{"compound": "Ga3AlN4", "space_group": "I-42m", "method": "HSE", "magnetic moment [Bohr magnetons per atom]": 0.0}
{"compound": "Ba3LaTi4O12", "space_group": "P63/mmc", "method": "r²SCAN", "remark": "the magnetic order is undecided", "magnetic moment [Bohr magnetons per atom]": 0.0}
{"compound": "NaBi3", "space_group": "Pmmm", "method": "r2SCAN+rVV10", "magnetic moment [Bohr magnetons per atom]": 0.0}
{"compound": "Pd2AgHg", "space_group": "I4/mmm", "method": "GGA-PBEsol", "magnetic moment [Bohr magnetons per atom]": 0.0}
{"compound": "Zr5Ti2N6H2", "space_group": "R-3m", "method": "r²SCAN", "magnetic moment [Bohr magnetons per atom]": 0.0}
{"compound": "Cu6Pd4Po4Te7", "space_group": "P-3m1", "method": "r²SCAN", "magnetic moment [Bohr magnetons per atom]": 0.0}
{"compound": "LiCaVO4", "space_group": "I-4", "method": "r²SCAN", "magnetic moment [Bohr magnetons per atom]": 0.0}
{"compound": "Be2GeO4", "space_group": "R-3", "method": "HSE", "magnetic moment [Bohr magnetons per atom]": 0.0}
{"compound": "KBi2", "space_group": "Fd-3m", "method": "r²SCAN", "magnetic moment [Bohr magnetons per atom]": 0.0}
{"compound": "LiNdTe5Se", "space_group": "Pmmn", "method": "vdW-DF3-opt2", "remark": "4f moments left out", "magnetic moment [Bohr magnetons per atom]": 0.0}
{"compound": "Sc2Nb3Cu", "space_group": "P4/mmm", "method": "r²SCAN", "magnetic moment [Bohr magnetons per atom]": 0.0}
{"compound": "CaCu2O4", "space_group": "I41/a", "method": "r²SCAN", "magnetic moment [Bohr magnetons per atom]": 0.0}
{"compound": "Na4B5C5", "space_group": "Ima2", "method": "r²SCAN", "magnetic moment [Bohr magnetons per atom]": 0.0}
{"compound": "Nb2CuZn3", "space_group": "P63/mmc", "method": "r²SCAN", "remark": "the magnetic order is undecided", "magnetic moment [Bohr magnetons per atom]": 0.0}
{"compound": "La2C3", "space_group": "I-43d", "method": "r²SCAN", "magnetic moment [Bohr magnetons per atom]": 0.0}
{"compound": "YAg3Te3", "space_group": "P-31m", "method": "r2SCAN+rVV10", "magnetic moment [Bohr magnetons per atom]": 0.0}
{"compound": "Ti2MoC3", "space_group": "P63/mmc", "method": "r²SCAN", "magnetic moment [Bohr magnetons per atom]": 0.0}
{"compound": "Ca7ZrIrZn", "space_group": "Cmcm", "method": "r²SCAN", "magnetic moment [Bohr magnetons per atom]": 0.0}
{"compound": "HgZn2BeSe4", "space_group": "I-4", "method": "r²SCAN", "magnetic moment [Bohr magnetons per atom]": 0.0}
{"compound": "CaRu2H6", "space_group": "Pnma", "method": "HSE", "magnetic moment [Bohr magnetons per atom]": 0.0}
{"compound": "MgTe", "space_group": "Fm-3m", "method": "HSE", "magnetic moment [Bohr magnetons per atom]": 0.0}
{"compound": "Ca3Pd3Al", "space_group": "Cmcm", "method": "r²SCAN", "magnetic moment [Bohr magnetons per atom]": 0.0}
{"compound": "Ir4Si3As", "space_group": "Cmc21", "method": "r²SCAN", "magnetic moment [Bohr magnetons per atom]": 0.0}
{"compound": "W2MoTc", "space_group": "Fm-3m", "method": "GGA-PBEsol", "magnetic moment [Bohr magnetons per atom]": 0.0}
{"compound": "HfN", "space_group": "P63/mmc", "method": "GGA-PBEsol", "magnetic moment [Bohr magnetons per atom]": 0.0}
{"compound": "AuO", "space_group": "P42/mmc", "method": "r²SCAN", "magnetic moment [Bohr magnetons per atom]": 0.0}
{"compound": "(ClF2)(PF6)", "space_group": "P-1", "method": "r2SCAN+rVV10", "magnetic moment [Bohr magnetons per atom]": 0.0}
{"compound": "Sn5Bi6", "space_group": "R-3m", "method": "r²SCAN", "magnetic moment [Bohr magnetons per atom]": 0.0}
{"compound": "Zn2WMo2O8", "space_group": "Cmc21", "method": "HSE", "magnetic moment [Bohr magnetons per atom]": 0.0}
{"compound": "PdPtCd2", "space_group": "P4/mmm", "method": "r²SCAN", "magnetic moment [Bohr magnetons per atom]": 0.0}
{"compound": "SrCaN", "space_group": "R3m", "method": "r²SCAN", "magnetic moment [Bohr magnetons per atom]": 0.0}
{"compound": "TaMoAs2", "space_group": "P-6m2", "method": "r²SCAN", "magnetic moment [Bohr magnetons per atom]": 0.0}